| crystal | space group | case | experiment | functional | remark | result |
|---|---|---|---|---|---|---|
| Al2BP3 | I-4m2 | sheared by +4.5% between the [001] and [110] axes | - | r²SCAN | - | lowest optical phonon at the zone centre (negative if imaginary) 135.2 cm⁻¹; mean lattice thermal conductivity at 300 K 44.53 W/(m K); lattice thermal conductivity across the c axis at 300 K 47.72 W/(m K); mean lattice thermal conductivity at 300 K with a single isotope of each element 44.91 W/(m K) |
| Au2CS3 | P21/m | - | - | vdW-DF2 | doubtful: it relaxed to a cell whose proportions differ from the given one's by over 8% | formation energy -0.01 eV/atom |
| FeSiSn | I4/mmm | - | - | PET-OMat-S (machine-learned potential) | - | bulk modulus 104 GPa |
| AlBeInSe4 | I-4 | - | - | GGA-PBEsol | - | bulk modulus 43 GPa |
| K2BaSnI6 | R3 | -0.8% uniaxial strain along [11-20] | - | MACE-MPA-0 (machine-learned potential) | - | energy relative to the unstrained cell 0.103 meV/atom; uniaxial stress, positive in tension -0.080 GPa |
| Y2TiIn2 | Immm | - | - | SevenNet-l3i5 (machine-learned potential) | - | shear modulus (Hill average) 18.96 GPa; Young's modulus (Hill average) 51.67 GPa; Poisson's ratio (Hill average) 0.363; longitudinal speed of sound in a polycrystal 3.905 km/s; transverse speed of sound in a polycrystal 1.812 km/s; elastic Debye temperature 204.6 K |
| AlGa3N4 | R3m | under uniaxial strain of +1.6% in the [11-20] direction | - | HSE | - | lowest optical phonon at the zone centre (negative if imaginary) 107.2 cm⁻¹ |
| beta-CuPd | - | - | - | PET-OMAD-S (machine-learned potential) | without LO-TO splitting | highest zone-center phonon frequency 220 cm-1 |
| Bi2Se6Sn3 | P-31m | - | - | HSE | - | volume 29.7 Å³/atom |
| BAl3P3As | Pm | - | - | mTASK | doubtful | mean electron effective mass 0.31 m_e |
| Cu2O2Pb | I41/amd | - | - | HSE | - | formation energy -0.61 eV/atom |
| KCo2P2 | I4/mmm | - | - | SevenNet-0 (machine-learned potential) | - | volume 18.5 Å³/atom |
| MgO8SnSrTi2 | Cm | - | - | SCAN0 | - | calculated band gap 5.65 eV |
| HfIn3Sc2 | P4/mmm | - | - | GGA-PBEsol | - | volume 21.2 Å³/atom |
| Ga2S2Te | I41md | [100] axis strained by +3%, remaining dimensions unchanged | - | r²SCAN | - | calculated smallest direct gap 2.480 eV |
| B1 magnesium sulphide | - | - | - | HSE | - | calculated band gap 3.79 eV |
| CHfSiSn | P3m1 | - | - | GGA-PBEsol | - | density of states within about 0.2 eV of the Fermi level 0.588 states/eV per atom; mean Fermi velocity 2.657 10⁵ m/s |
| Al2Pt4ScTi | P4/mmm | - | - | r2SCAN+rVV10 | - | volume 15.5 Å³/atom |
| C3MoTa2V3 | P3m1 | - | - | PET-OMat-S (machine-learned potential) | without LO-TO splitting | highest zone-center phonon frequency 641 cm-1 |
| CuCoP | P4/nmm | - | - | GGA-PBEsol | without LO-TO splitting | highest zone-center phonon frequency 435 cm-1 |
| GeSi6C | R3m | +0.8% uniaxial strain along [1-100] | - | r²SCAN | - | lattice constant c 36.46 Å; density 2.882 g/cm³; mean distance to the nearest neighbour 2.195 Å; shortest distance from C to its first shell of neighbours 1.899 Å; longest distance from C to its first shell of neighbours 1.899 Å; mean transverse strain -0.164 % |
| BGaP2 | P3m1 | +2.4% (10-10) biaxial strain | - | HSE | - | calculated smallest direct gap 1.680 eV |
| In3Al2N5 | Imm2 | - | - | r²SCAN | - | density 5.852 g/cm³; mean distance to the nearest neighbour 1.974 Å; lattice constant a 3.329 Å; lattice constant b 16.75 Å; lattice constant c 4.768 Å; mean distance from In to its 4 nearest neighbours 2.153 Å |
| AlNY3 | Pm-3m | -1.6% (111) biaxial strain | - | r2SCAN+rVV10 | - | calculated band gap 0.00 eV |
| Al5AuZr | P4/mmm | - | - | GGA-PBEsol | - | bulk modulus 106 GPa |
| HfZr2 | P-62m | - | - | GAM | - | volume 23.4 Å³/atom |
| C3Ge5 | I-42m | - | - | r²SCAN | - | volume 14.3 Å³/atom |
| CuInMg | I4mm | - | - | DFT-LDA | - | density of states within about 0.2 eV of the Fermi level 0.275 states/eV per atom |
| Sb2Te5 | C2/m | - | - | vdW-DF3-opt1 | - | volume 34.6 Å³/atom |
| AsAu3Te4 | I-42m | +0.75% (001) biaxial strain | - | GGA-PBEsol | - | volume 30.1 Å³/atom |
| double perovskite La2LiNbO6 | - | +1% biaxial (001) strain at constant perpendicular cell length | - | WC | - | calculated smallest direct gap 3.503 eV |
| wurtzite CdSe | P63mc | at 6 GPa | CdSe (P63mc) at ambient pressure: band gap = 1.7 eV (bulk) | HSE06@PBE | - | calculated band gap 1.63 eV |